Simulation summary

alpha-Al2O3 (R-3c), C on O's site next to interstitial H, net spin 1 μB at charge -2 and 0 μB at charge -3 by HSE06 (remark: one charge is never the lowest (negative U); the pair isn't bound at some charges; the carrier changes its orbital on the way; from an extrapolated curve; such barriers missed their lab check, and real ones can be far lower) => classical capture barrier from the configuration-coordinate curves (hole capture at charge -3) 0.98 eV
4H-SiC, Ti_Si–H_i, quasi-cubic (k) Si site, total magnetic moment 1 μB for q = 0 and 0 μB for q = -1, metastable configuration for q = 0 by r2SCAN (remark: one charge is never the lowest (negative U); such barriers missed their lab check, and real ones can be far lower) => classical capture barrier from the configuration-coordinate curves (electron capture at charge 0) 1.67 eV, Marcus capture barrier (electron capture at charge 0) 2.44 eV, Marcus capture barrier (hole capture at charge -1) 0.01 eV
monoclinic HfO2, S_O–V_O, O sites with 3 Hf ligands, mean bond length 2.08 Å, and 3 Hf ligands, mean bond length 2.08 Å, net spin moment 1 μB when the charge is +1 and 0 μB when it is 0, metastable geometry at charge 0 by HSE06 (remark: such barriers missed their lab check, and real ones can be far lower) => classical capture barrier from the configuration-coordinate curves (electron capture at charge +1) 0.05 eV, Marcus capture barrier (electron capture at charge +1) 0.03 eV
beta-Ga2O3, Mg_Ga–V_Ga, Ga sites with 4 O ligands, mean bond length 1.84 Å, and 6 O ligands, mean bond length 2.00 Å, net spin moment 2 μB when the charge is -2 and 1 μB when it is -3, metastable geometry at charge -2 by DD-r2SCAN (remark: the pair isn't bound at some charges; an unsure charge correction; its two charges lie on unlike sites; from an extrapolated curve; such barriers missed their lab check, and real ones can be far lower) => classical capture barrier from the configuration-coordinate curves (electron capture at charge -2) 0.26 eV
c-Si, In_Si–Pt_Si, total magnetic moment 0 μB for q = +1 and 1 μB for q = 0 by r2SCAN (remark: from an extrapolated curve; such barriers missed their lab check, and real ones can be far lower) => classical capture barrier from the configuration-coordinate curves (electron capture at charge +1) 1.43 eV
zinc-blende ZnS (F-43m), vacancy of S, net spin 0 μB at charge 0 and 1 μB at charge -1 by HISS (remark: such barriers missed their lab check, and real ones can be far lower) => classical capture barrier from the configuration-coordinate curves (electron capture at charge 0) 0.07 eV
zinc-blende InP (F-43m), Rh_In defect, total magnetic moment 2 μB for q = 0 and 3 μB for q = -1 by DD-r2SCAN (remark: the spin is unsure; such barriers missed their lab check, and real ones can be far lower) => classical capture barrier from the configuration-coordinate curves (electron capture at charge 0) 0.29 eV, Marcus capture barrier (electron capture at charge 0) 0.31 eV, Marcus capture barrier (hole capture at charge -1) 0.59 eV
monoclinic ZrO2, Fe_Zr defect, total magnetic moment 5 μB for q = -1 and 4 μB for q = -2 by HISS (remark: the carrier changes its orbital on the way; from an extrapolated curve; such barriers missed their lab check, and real ones can be far lower) => classical capture barrier from the configuration-coordinate curves (electron capture at charge -1) 0.48 eV
hexagonal La2O3 (P-3m1), Si on La's site, net spin 0 μB at charge +1 and 1 μB at charge 0 by DD-r2SCAN (remark: one charge is never the lowest (negative U); depends on the cell's size; from an extrapolated curve; such barriers missed their lab check, and real ones can be far lower) => classical capture barrier from the configuration-coordinate curves (electron capture at charge +1) 0.01 eV, Marcus capture barrier (electron capture at charge +1) 0.01 eV
bixbyite In2O3, N_O–V_O, net spin moment: 1 μB for charge +2, 0 μB for charge +1, metastable defect configuration for charge +1 by DD-r2SCAN (remark: one charge is never the lowest (negative U); such barriers missed their lab check, and real ones can be far lower) => classical capture barrier from the configuration-coordinate curves (electron capture at charge +2) 0.13 eV, Marcus capture barrier (electron capture at charge +2) 0.09 eV
InGaZnO4 (P2/m), Ga_Zn–V_In, cation-ordered model, 6-fold O-coordinated In site, mean neighbour distance 2.19 Å, spin moment 2 μB at charge 0 and 1 μB at charge -1 by HSE06 (remark: one charge is never the lowest (negative U); the same atoms are lower as another defect; the carrier changes its orbital on the way; from an extrapolated curve; such barriers missed their lab check, and real ones can be far lower) => classical capture barrier from the configuration-coordinate curves (electron capture at charge 0) 0.14 eV, Marcus capture barrier (electron capture at charge 0) 0.22 eV, classical capture barrier from the configuration-coordinate curves (hole capture at charge -1) 0.04 eV, Marcus capture barrier (hole capture at charge -1) 0.04 eV
C-type Y2O3, Si_Y defect, Y sublattice position coordinated by 6 O atoms, mean separation 2.28 Å, total spin magnetization 0 μB (charge state -1), 1 μB (charge state -2), metastable state of the -1 defect by r2SCAN (remark: it has rearranged away from the named sites; such barriers missed their lab check, and real ones can be far lower) => classical capture barrier from the configuration-coordinate curves (electron capture at charge -1) 0.03 eV, Marcus capture barrier (electron capture at charge -1) 0.03 eV
wurtzite GaN (P63mc), B on Ga's site next to Li on Ga's site, net spin 0 μB at charge 0 and 1 μB at charge -1 by HSE06 (remark: the same atoms are lower as another defect; a lower electronic state was found; the carrier changes its orbital on the way; one vibration describes it poorly; such barriers missed their lab check, and real ones can be far lower) => classical capture barrier from the configuration-coordinate curves (hole capture at charge -1) 0.37 eV
anatase (TiO2), Mn_Ti defect, total magnetic moment 3 μB for q = 0 and 4 μB for q = -1 by HSE06 (remark: the host also self-traps holes; such barriers missed their lab check, and real ones can be far lower) => classical capture barrier from the configuration-coordinate curves (hole capture at charge -1) 0.37 eV, Marcus capture barrier (hole capture at charge -1) 0.30 eV
wurtzite ZnO, Cu_Zn defect, total magnetic moment 2 μB for q = +1 and 1 μB for q = 0 by r2SCAN (remark: from an extrapolated curve; such barriers missed their lab check, and real ones can be far lower) => classical capture barrier from the configuration-coordinate curves (electron capture at charge +1) 0.32 eV, Marcus capture barrier (electron capture at charge +1) 0.43 eV, classical capture barrier from the configuration-coordinate curves (hole capture at charge 0) 0.07 eV, Marcus capture barrier (hole capture at charge 0) 0.08 eV
HfZrO4 (Pc), V_O–V_O, on the O site with 2 Hf + 2 Zr neighbours at a mean 2.19 Å and the O site with 2 Hf + 2 Zr neighbours at a mean 2.19 Å, net spin 1 μB at charge -1 and 0 μB at charge -2, metastable configuration at charge -2 by HISS (remark: one charge is never the lowest (negative U); such barriers missed their lab check, and real ones can be far lower) => classical capture barrier from the configuration-coordinate curves (electron capture at charge -1) 0.00 eV, Marcus capture barrier (electron capture at charge -1) 0.00 eV